Calculated properties

clean W(110) surface, reaction MoO2Br2 → MoO2Br* + Br* at a full inhibitor layer of (dimethylamino)trimethylsilane (bound by SiMe3(NMe2) → SiC5H14N* + ½ H2; 2.0 per nm²), surface cell area 1.48 nm², p = 10 Pa
functional: transition-state theory on r²SCAN+rVV10
remark: not checked against measurements; a higher saddle may lie on the way; the product can fall back, so it assumes a further step that takes 1 s; with estimated vibrations
lg(r_net / s⁻¹) per site, competing pathways excluded, T = 250 °C: -2.7
lg(r_net / s⁻¹) per site, competing pathways excluded, T = 400 °C: -1.9
lg(r_net / s⁻¹) per site, competing pathways excluded, T = 550 °C: -1.4

hydroxyl-covered (-111) face of monoclinic-phase HfO2 with 2.3 singly coordinated and 2.3 bridging OH species per nm², reaction O-H* + RuO4 → O-RuO3(OH)*, surface cell area 1.31 nm², p = 10 Pa
functional: transition-state theory on HSE06-D3(BJ)//r²SCAN+rVV10
remark: r2SCAN+rVV10 missed its lab check on sticking probabilities; a lower path may exist; the adsorbed and transition states count from slightly different forms of the surface; the reference surface relaxed to a lower form; the surface rearranged as it relaxed
Arrhenius E_a of the reaction from the adsorbed state at 250 °C: 1.09 eV
log10 of the forward rate constant from the adsorbed state (s⁻¹) at 250 °C: 2.6
lg(r_f / s⁻¹) per site, reverse reaction excluded, T = 250 °C: -0.6

clean Pt(111) surface, reaction Ru(tmm)(CO)3 → Ru(tmm)(CO)2* + CO* (Ru(tmm)(CO)3 = tricarbonyl(trimethylenemethane)ruthenium) at a full inhibitor layer of 3-hexyne (bound by hexyne → C6H9* + ½ H2; 3.0 per nm²), less one molecule per cell,, slab cell with a surface area of 1.67 nm²
functional: optB88-vdW//r²SCAN+rVV10
remark: not checked against measurements; the top may be a constrained point on the way into the layer
energy of the transition state with respect to the separated reactants: -0.29 eV
increase in TS energy caused by the inhibitor, relative to the uninhibited surface, each at its best site: 2.74 eV

a-Al2O3 (F coverage: 7.2 nm⁻²), tricarbonyl(trimethylenemethane)ruthenium adsorbed on a full inhibitor layer of aniline (bound by aniline → aniline*; 0.9 per nm²), surface cell area 1.11 nm², p = 10 Pa
functional: transition-state theory on r²SCAN+rVV10
remark: not checked against measurements; one patch of a glass that a learned potential made; the slab has a lower form; with estimated vibrations
log10(equilibrium coverage) of the molecularly adsorbed species at 250 °C, as a fraction of sites and with reactions neglected: -7.3

clean Ru(0001) surface, reaction Ru(tmm)(CO)3 → C7H5O3Ru* + H* (by C-H scission; Ru(tmm)(CO)3 = tricarbonyl(trimethylenemethane)ruthenium) at a full inhibitor layer of 1,2-ethanedithiol (bound by ethanedithiol → C2H5S2* + ½ H2; 3.2 per nm²), surface cell area 1.57 nm², p = 10 Pa
functional: transition-state theory on rev-vdW-DF2//r²SCAN+rVV10
remark: not checked against measurements; assumes that the H is carried off; with estimated vibrations
lg(r_net / s⁻¹) per site, competing pathways excluded, T = 150 °C: -10.5
lg(r_net / s⁻¹) per site, competing pathways excluded, T = 250 °C: -8.7
lg(r_net / s⁻¹) per site, competing pathways excluded, T = 350 °C: -7.5

disordered RuO2 layer on Ru(0001), with 3.8 OH per nm² (a model of ruthenium's native oxide), carrying the product of MoCl5 → MoCl4* + Cl*, reaction MoCl4* + H2 → MoHCl3* + HCl, slab cell with a surface area of 1.57 nm²
functional: RPBE//r²SCAN+rVV10
remark: not checked against measurements; its electronic state is in doubt; one patch of a glass that a learned potential made; the precursor's own reaction is doubtful
reaction energy with the products still adsorbed, referenced to the separated reactants: 1.07 eV
ΔE_rxn (separated reactants → separated products): 1.12 eV
desorption energy of the gaseous by-product: 0.05 eV

amorphous MoO3 with 4.1 OH/nm² (model of the native oxide on Mo), reaction Mo(MeCp)(CO)2(NO) → Mo(CO)2(NO)* + MeCp* (Mo(MeCp)(CO)2(NO) = dicarbonyl(methylcyclopentadienyl)(nitrosyl)molybdenum), surface cell area 1.46 nm², p = 10 Pa
functional: transition-state theory on rev-vdW-DF2//r²SCAN+rVV10
remark: this method missed its lab check on sticking probabilities; a lower path may exist; a structure isn't fully relaxed; one patch of a glass that a learned potential made; other bonds change too; the saddle may be that of another motion; with estimated vibrations
lg(r_net / s⁻¹) per site, competing pathways excluded, T = 150 °C: -19.9
lg(r_net / s⁻¹) per site, competing pathways excluded, T = 250 °C: -16.6
lg(r_net / s⁻¹) per site, competing pathways excluded, T = 350 °C: -14.4
lg(r_net / s⁻¹) per site, competing pathways excluded, T = 450 °C: -12.7

clean Cu(111) surface, reaction C6H9* + H2O → BuCCH + OH* at a full inhibitor layer of 1-hexyne (bound by BuCCH → C6H9* + ½ H2; 6.1 per nm²), surface cell area 1.48 nm², p = 10 Pa
functional: transition-state theory on optB88-vdW//r²SCAN+rVV10
remark: r2SCAN+rVV10 missed its lab check on layers' densities and losses
common logarithm of the rate coefficient for the reverse process (per second) at 250 °C: 8.3
log10 of the reaction probability at 250 °C: -12.9

Si0.5Ge0.5(100)-(2×1), with one H on each dimer atom, reaction Si-H* + SiCl4 → Si-Cl* + SiHCl3, 1.22 nm² cell
functional: r²SCAN+rVV10
remark: this method missed its lab check on barriers; one random arrangement of the alloy
E_TS − E_IS, with the adsorbed state as initial state (IS): 1.58 eV
energy of the transition state with respect to the separated reactants: 1.26 eV

β-Si3N4(0001) functionalized with Si-H (6.0 nm⁻²) and NH (6.0 nm⁻²), reaction Si-H* + HfCp(NMe2)3 → Si-Hf(C5H5)(NMe2)2* + HNMe2 (HfCp(NMe2)3 = (cyclopentadienyl)tris(dimethylamido)hafnium), surface cell area 1.50 nm², p = 10 Pa
functional: transition-state theory on HSE06-D3(BJ)//r²SCAN+rVV10
remark: r2SCAN+rVV10 missed its lab check on sticking probabilities; a lower path may exist; with estimated vibrations
log10 of the forward rate constant from the adsorbed state (s⁻¹) at 250 °C: -10.2

amorphous SiO2 with 4.1 OH per 100 Å² of surface, Mo(CO)6 adsorbed on a full inhibitor layer of (dimethylamino)dimethyl(octyl)silane (bound by SiMe2(nOct)(NMe2) + H* → SiC10H23* + C2H7N; 2.8 per nm²), less one molecule per cell,, slab cell with a surface area of 1.45 nm²
functional: r²SCAN+rVV10
remark: a better pose may have been missed; one patch of a glass that a learned potential made; the reference layer relaxed to a lower form; the slab has a lower form
d(O_mol···H_inh), shortest: 2.58 angstrom
height of the precursor Mo atom above the topmost heavy atom of the undisturbed layer: -1.3 angstrom
net Bader charge of the adsorbed molecule: -0.04 e

bare TiN(100), iodoethane adsorbed, 1.16 nm² cell
functional: rev-vdW-DF2//r²SCAN+rVV10
remark: not checked against measurements
adsorption energy for molecular (undissociated) adsorption, negative if favorable: -0.60 eV